First-principles data

With HSEsol, we obtain for LaCu16Ga8Al7Te32 (space group P-4, No. 81) an enthalpy of formation of -0.46 eV per atom. With r²SCAN, we obtain for ZnBeSi2N4 (space group P21, No. 4) an enthalpy of formation of -1.14 eV per atom. With r²SCAN, we obtain for TiFeSb (space group Pnma, No. 62) an enthalpy of formation of -0.27 eV per atom. Calculations on Na2Mo3S4 (space group P-1) with r²SCAN yield an enthalpy of formation of -1.02 eV per atom. Calculations on Ba2Nb7O8S2 (space group I4/mmm) with r²SCAN yield an enthalpy of formation of -2.40 eV per atom. Calculations on Ca16La7BeSb8O48 (space group P1) with r²SCANh yield an enthalpy of formation of -2.79 eV per atom. With r²SCAN+rVV10, we obtain for GaAl3Te4 (space group P3m1) an enthalpy of formation of -0.44 eV per atom. Calculations on Ga3SeS2 (space group Cm, No. 8) (non-spin-polarized) with r²SCAN yield an enthalpy of formation of -0.74 eV per atom. With GGA-PBEsol, we obtain for Na2Ni3O7 (space group P-1) an enthalpy of formation of -1.06 eV per atom. Calculations on D024 HfPt3 (space group P63/mmc) with r²SCAN yield an enthalpy of formation of -1.17 eV per atom. Measurements on it find a formation enthalpy of -513 kJ/mol (298 K). With r²SCAN, we obtain for CrRuRh2InAs12 (space group P-1, No. 2) an enthalpy of formation of -0.35 eV per atom. With r²SCAN+rVV10, we obtain for Ba4Ge2Te3 (space group F-43m, No. 216) an enthalpy of formation of -1.32 eV per atom.